The etch step (*O)3SiCl + HCl(g) → (*O)2SiCl2 + *OH (HCl breaking the Si-O back bond) on α-cristobalite SiO2(101) with 4.9 single silanols per nm² (1.63 nm² cell) was studied in transition-state theory on r²SCAN+rVV10 (remark: this method missed its lab check on barriers), where its log10 of the rate of crossing the barrier in s⁻¹ (from the gas at 1 Torr, per free site, 25 °C) equals -22.6, its log10 of the rate of crossing the barrier in s⁻¹ (from the gas at 1 Torr, per free site, 250 °C) equals -12.1, its log10 of the rate of crossing the barrier in s⁻¹ (from the gas at 1 Torr, per free site, 600 °C) equals -6.3, its log10 of the rate constant of crossing the barrier in s⁻¹ (from the adsorbed state, 25 °C) equals -18.0, its log10 of the rate constant of crossing the barrier in s⁻¹ (from the adsorbed state, 250 °C) equals -5.2 and its log10 of the rate constant of crossing the barrier in s⁻¹ (from the adsorbed state, 600 °C) equals 1.6.

The etch step (*Si)(*SiF)2SiF + HF(g) → (*SiF)2SiF2 + *SiH (HF breaking the Si-Si back bond) on F-terminated Si(110) (one F per surface Si atom) (1.25 nm² cell) was studied in transition-state theory on rev-vdW-DF2//r²SCAN+rVV10 (remark: r2SCAN+rVV10 missed its lab check on barriers), where its log10 of the rate of crossing the barrier in s⁻¹ (from the gas at 1 Torr, per free site, 25 °C) equals -19.9, its log10 of the rate of crossing the barrier in s⁻¹ (from the gas at 1 Torr, per free site, 250 °C) equals -10.0, its log10 of the rate of crossing the barrier in s⁻¹ (from the gas at 1 Torr, per free site, 600 °C) equals -4.6, its log10 of the rate constant of crossing the barrier in s⁻¹ (from the adsorbed state, 25 °C) equals -13.9 and its log10 of the rate constant of crossing the barrier in s⁻¹ (from the adsorbed state, 250 °C) equals -2.8.

Within transition-state theory on HSE06-D3(BJ)//r²SCAN+rVV10, the reaction SbH3(g) → SbH2* + H* (dissociative adsorption) at the two atoms of one dimer (bare Ge and bare Ge) on otherwise H-covered Si(001)-2×1 (2.36 nm² cell) (remark: r2SCAN+rVV10 missed its lab check on barriers) is found to have a log10 of the rate of crossing the barrier in s⁻¹ (from the gas at 1 Torr, per free site, 400 °C) of 4.3, a log10 of the rate of crossing the barrier in s⁻¹ (from the gas at 1 Torr, per free site, 600 °C) of 3.8, a log10 of the rate of crossing the barrier in s⁻¹ (from the gas at 1 Torr, per free site, 800 °C) of 3.6, a log10 of the rate of crossing the barrier in s⁻¹ (from the gas at 1 Torr, per free site, 1000 °C) of 3.4, a log10 of the rate constant of crossing the barrier in s⁻¹ (from the adsorbed state, 400 °C) of 7.8 and a log10 of the rate constant of crossing the barrier in s⁻¹ (from the adsorbed state, 600 °C) of 8.8.